Task: estimate the HSE06 result for Fe₇InN₂ [Fm3̄m].
Answer: density of states within about 0.4 eV of the Fermi level 0.255 states/eV per atom, spin polarisation near the Fermi level -40.04 % and largest spin moment on one atom 3.140 μB

Q: What does PBEsol give for a substitutional zirconium impurity at the tin site in Ba₂BiO₆Sn [Fm3̄m] (1/4 substitution)?
A: The density of states within about 0.4 eV of the Fermi level is 0.145 states/eV per atom.

Task: estimate the vdW-DF3-opt2 result for As substituting for N in MoN [P3m1] (1 in 18).
Answer: density of states within about 0.4 eV of the Fermi level 0.534 states/eV per atom

Q: What does rev-vdW-DF2 give for a neutral Mo vacancy (next to 5 Se and 1 Te) in TaMo3Se7Te [Cm] (24-atom cell)?
A: The density of states within about 0.4 eV of the Fermi level is 0.465 states/eV per atom.

Q: What does optB88-vdW give for P substituting for B in AlB2-type CrB2 [P6/mmm] (25% P)?
A: The density of states within about 0.4 eV of the Fermi level is 0.621 states/eV per atom, the spin polarisation near the Fermi level is 7.50 %, the net spin moment of the cell is 2.486 μB and the largest spin moment on one atom is 1.481 μB.

Task: estimate the r2SCAN+D3(BJ)-ATM result for a substitutional silicon impurity at the germanium site (site 2 of 7) in Ge₇Sn₅ [Cm] (Si doping level: 14.3%).
Answer: density of states within about 0.4 eV of the Fermi level 0.060 states/eV per atom

Q: What does r2SCAN+rVV10 give for neutral interstitial hydrogen in Ag₈Ga [I4/mmm] (27 atoms/cell)?
A: The density of states within about 0.4 eV of the Fermi level is 0.243 states/eV per atom.

Q: What does HSE06 give for MoRu3Al2 [P4/mmm]?
A: The density of states within about 0.4 eV of the Fermi level is 0.360 states/eV per atom.

Q: What does PBEsol give for a substitutional germanium impurity at the tin site in AgAu₂In₂Sn [P4̄m2] (1/4 substitution)?
A: The density of states within about 0.4 eV of the Fermi level is 0.350 states/eV per atom.

Q: What does r2SCAN give for Y5ZrSb6 [C2/m]?
A: The density of states within about 0.4 eV of the Fermi level is 0.281 states/eV per atom.

Q: What does HSE06 give for a neutral tellurium-site vacancy in CuNiTe [F4̄3m] (24 atoms/cell)?
A: The density of states within about 0.4 eV of the Fermi level is 0.409 states/eV per atom.

Q: What does HSE06 give for a substitutional palladium impurity at the aluminum site in AlNbRu₂ [Fm3̄m] (1/8 substitution)?
A: The density of states within about 0.4 eV of the Fermi level is 0.309 states/eV per atom.

Task: estimate the LDA result for Mg₇Zn [P6̄m2] (remark: doubtful).
Answer: density of states within about 0.4 eV of the Fermi level 0.340 states/eV per atom

Q: What does BEEF-vdW give for a substitutional tin impurity at the magnesium site in Ba₂MgO₆Ru [Fm3̄m] (1/4 substitution) (remark: not the ground state)?
A: The density of states within about 0.4 eV of the Fermi level is 0.296 states/eV per atom, the spin polarisation near the Fermi level is 82.25 %, the net spin moment of the cell is 10 μB and the largest spin moment on one atom is 1.576 μB.

Task: estimate the vdW-DF3-opt1 result for Y3CuAg2 [P4/mmm] (remark: doubtful).
Answer: density of states within about 0.4 eV of the Fermi level 0.780 states/eV per atom

Q: What does LDA give for MoS₄Ti [P6̄m2]?
A: The density of states within about 0.4 eV of the Fermi level is 0.281 states/eV per atom.

Q: What does HSE06 give for Au₂Hf₂In [P4₂/mnm]?
A: The density of states within about 0.4 eV of the Fermi level is 0.422 states/eV per atom.

Q: What does r2SCAN give for a neutral ruthenium-on-platinum antisite in PtRu₅ [P6̄2m] (36 atoms/cell)?
A: The density of states within about 0.4 eV of the Fermi level is 0.870 states/eV per atom.

Q: What does r2SCAN give for InPd₃ [Pm3̄m]?
A: The density of states within about 0.4 eV of the Fermi level is 0.712 states/eV per atom.

Q: What does HISS give for Ag₄AlGaY₆ [C2/m]?
A: The density of states within about 0.4 eV of the Fermi level is 0.550 states/eV per atom and the energy of mixing from Y3Ag2Al and Y3Ag2Ga in the P-3m1 structure is -0.139 meV/atom.

Task: estimate the r2SCAN result for a neutral Ca-on-Pd antisite (site 2 of 3) in Ca2Pd4InSb3 [P-4m2] (30-atom cell).
Answer: density of states within about 0.4 eV of the Fermi level 0.416 states/eV per atom

Q: What does PBEsol give for a neutral Co-on-Ti antisite (12-fold site) in Ti6CoSe2 [P31m] (27-atom cell)?
A: The density of states within about 0.4 eV of the Fermi level is 0.823 states/eV per atom.

Task: estimate the r2SCAN+rVV10 result for Co₂O₃Sr [Cmmm].
Answer: density of states within about 0.4 eV of the Fermi level 0.403 states/eV per atom, spin polarisation near the Fermi level -52.83 % and largest spin moment on one atom 1.152 μB

Q: What does r2SCAN+D3(BJ)-ATM give for a neutral aluminum-site vacancy in Al₂Y₃ [P4/mbm] (30 atoms/cell)?
A: The density of states within about 0.4 eV of the Fermi level is 1.075 states/eV per atom.

Q: What does HSE06 give for a neutral aluminum-site vacancy (next to 6 Al and 6 Ti) in Al₅Ti₄ [I4/mmm] (27 atoms/cell)?
A: The density of states within about 0.4 eV of the Fermi level is 0.541 states/eV per atom.

Task: estimate the r2SCAN+rVV10 result for MnV₆W [P4/mmm].
Answer: density of states within about 0.4 eV of the Fermi level 1.174 states/eV per atom

Task: estimate the PBEsol result for Nb₄Ru₅Zn [P4/mmm].
Answer: density of states within about 0.4 eV of the Fermi level 0.970 states/eV per atom

Task: estimate the HSE06 result for a substitutional lithium impurity at the palladium site (site 1 of 2) in Fe₅Pd₄Pt [P4/mmm] (Li doping level: 25%).
Answer: density of states within about 0.4 eV of the Fermi level 0.452 states/eV per atom, spin polarisation near the Fermi level -52.06 %, net spin moment of the cell 17.65 μB and largest spin moment on one atom 3.507 μB

Q: What does r2SCAN+rVV10+SOC give for A15 Nb3Pt [Pm-3n] (remark: doubtful: the average over energy may be far from the value at the Fermi level itself, and can even change the other way)?
A: The density of states within about 0.4 eV of the Fermi level is 1.043 states/eV per atom.

Task: estimate the r2SCAN result for a neutral bismuth-on-tin antisite (site 1 of 2) in BiPd₁₂Sn₃ [P4/mmm] (32 atoms/cell).
Answer: density of states within about 0.4 eV of the Fermi level 0.357 states/eV per atom

Q: What does r2SCAN+rVV10 give for a neutral C vacancy (site 2 of 3) in CrHfCN [P3m1] (48-atom cell)?
A: The density of states within about 0.4 eV of the Fermi level is 0.221 states/eV per atom, the spin polarisation near the Fermi level is 20.65 %, the net spin moment of the cell is 32.45 μB and the largest spin moment on one atom is 2.554 μB.

Task: estimate the OFR2 result for a neutral zinc-on-antimony antisite in Rh₄SbZn₃ [I4/mmm] (32 atoms/cell).
Answer: density of states within about 0.4 eV of the Fermi level 0.330 states/eV per atom